Computed values

Task: estimate the r2SCAN result for BaTi₄N₆ (Cmcm).
Answer: Ba 5p orbital occupancy per atom 5.9, centroid of the occupied Ba 5p PDOS (E_VBM = 0) -11.37 eV, Ti 3d orbital occupancy per atom 2.2, centroid of the occupied Ti 3d PDOS (E_VBM = 0) -3.21 eV, N 2p orbital occupancy per atom 4.2 and centroid of the occupied N 2p PDOS (E_VBM = 0) -2.89 eV

Q: What does r2SCAN give for NiSbF (Pmmn)?
A: The F 2p orbital occupancy per atom is 5.6 and the fluorine 2p band centre (filled states only, Fermi level at zero) is -4.98 eV.

Q: What does r2SCAN give for HoNiIn (P6̄2m)?
A: The Ho 5d orbital occupancy per atom is 2.2, the holmium 5d band centre (filled states only, Fermi level at zero) is -2.15 eV, the Ni 3d orbital occupancy per atom is 8.9, the nickel 3d band centre (filled states only, Fermi level at zero) is -1.64 eV, the In 5s orbital occupancy per atom is 1.1 and the indium 5s band centre (filled states only, Fermi level at zero) is -5.94 eV.

Task: estimate the r2SCAN+rVV10 result for C₁₂H₁₃ClN₂O (Pmn2₁).
Answer: C 2p orbital occupancy per atom 2.7, centroid of the occupied C 2p PDOS (E_VBM = 0) -4.80 eV, H 1s orbital occupancy per atom 0.7, centroid of the occupied H 1s PDOS (E_VBM = 0) -5.40 eV, O 2p orbital occupancy per atom 4.6 and centroid of the occupied O 2p PDOS (E_VBM = 0) -3.29 eV